Simulation summary

- Si(100)-(2×1) with OH-Si-Si-H dimers, all oriented the same way along the row, reaction O-H* + O-MoO2Cl* → (O)2MoO2* + HCl (later ligand exchange; following O-H* + MoO2Cl2 → O-MoO2Cl* + HCl; the grafted Mo is bonded to one O of the surface), surface cell area 1.18 nm²: ωB97M-V//r²SCAN+rVV10 with a CCSD(T) cluster correction (remark: r2SCAN+rVV10 missed its lab check on barriers) ΔE‡ 0.92 eV, Ea,rev (from adsorbed products) 0.41 eV
- amorphous SiO2 with 4.1 F per nm², etch step (*O)2SiF2 + CF2(g) → (*O)SiF2-CF2-*O (CF2 inserting into the Si-O back bond), at a site with one Si that starts bonded to F at 1.56, F at 1.58, O at 1.60 and O at 1.61 Å, whose 1.61 Å bond breaks, 1.45 nm² cell: HSE06-D3(BJ)//r²SCAN+rVV10 (remark: r2SCAN+rVV10 missed its lab check on barriers; one patch of a glass that a learned potential made; one site of one small amorphous model; the surface is metastable, as it has a lower form) activation energy from the adsorbed state 0.55 eV, transition-state energy relative to the separated reactants 0.35 eV, reverse activation barrier 1.06 eV, effective activation energy Ea,eff (greatest rise from any state to any later state) 0.55 eV
- bare Ru(0001) surface, reaction HfCp(OMe)3 → C8H13HfO3* + H* (by C-H scission; HfCp(OMe)3 = (cyclopentadienyl)trimethoxohafnium), 1.01 nm² surface unit cell: rev-vdW-DF2//r²SCAN+rVV10 (remark: r2SCAN+rVV10 missed its lab check on barriers; crowded by its periodic images) activation barrier from the adsorbed state 0.54 eV, transition-state energy relative to the separated reactants -1.84 eV
- m-HfO2(-111) fluorinated to 18.3 F per nm², ligand transfer F* + Al(C2H5)3 → C2H5* + AlF(C2H5)2, which hands C2H5 to a top Hf atom (originally bonded to 5 F and 3 O), surface unit cell of 1.31 nm²: rev-vdW-DF2//r²SCAN+rVV10 (remark: r2SCAN+rVV10 missed its lab check on barriers; a higher saddle may lie on the way; the starting site has a lower form; the surface is metastable, as it has a lower form) activation energy from the adsorbed state 0.47 eV, transition-state energy relative to the separated reactants -0.28 eV, reverse activation barrier relative to the adsorbed products 1.17 eV, highest overall barrier between any state and a later state, with the desorption step counted 1.61 eV
- Cl-covered Si(001)-2×1, reaction SiH2(g) + Cl* → SiH2Cl* (insertion in a surface bond) at a surface Ge atom next to Si, 2.36 nm² cell: r²SCAN+rVV10 (remark: not checked against measurements; a higher saddle may lie on the way; a lower path may exist) activation energy from the adsorbed state 1.13 eV, barrier for the reverse reaction 2.50 eV
- bare W(110) surface, reaction Ru(dmpd)2 → C14H21Ru* + H* (by C-H scission; Ru(dmpd)2 = bis(2,4-dimethylpentadienyl)ruthenium), 1.13 nm² surface unit cell: RPBE//r²SCAN+rVV10 (remark: r2SCAN+rVV10 missed its lab check on barriers; crowded by its periodic images; the adsorbed molecule has a nearly broken bond) activation barrier from the adsorbed state 0.50 eV
- TiN(100) (clean surface), reaction Hf(NMe2)4 → C8H23HfN4* + H* (by C-H scission, on the surface's metal atoms; Hf(NMe2)4 = tetrakis(dimethylamido)hafnium) at a full inhibitor layer of butanethiol (bound by BuSH → C4H9S* + ½ H2; 5.6 per nm²), 1.78 nm² surface unit cell: rev-vdW-DF2//r²SCAN+rVV10 (remark: not checked against measurements; from a constrained structure, not a true saddle; its electronic state is in doubt; the inhibitors move aside, over an unknown barrier; the reference layer relaxed to a lower form) activation barrier from the adsorbed state 5.77 eV